According to PBEsol, a Sc-on-Zr substitution (Sc_{Zr}) in Zr3Au3Cu2 (P-62m) (1 of 9 replaced) has a substitution energy of -0.46 eV.